According to HSE06 on r2SCAN geometries, a Ga atom (bonded to 4 O; 3.17 Å from the defect) at an O vacancy holding two H (charge 0; as two H on metals; the missing O was bonded to 2 In and 1 Zn; nearest metals In at 2.0 Å, Zn at 2.1 Å, In at 2.1 Å, Zn at 3.6 Å and Zn at 3.6 Å) in low-density amorphous InGaZnO4 (5.53 g/cm³) (remark: such values missed their lab check; a learned potential made the glass) has a quadrupole coupling C_Q of ⁷¹Ga of 20.0 MHz.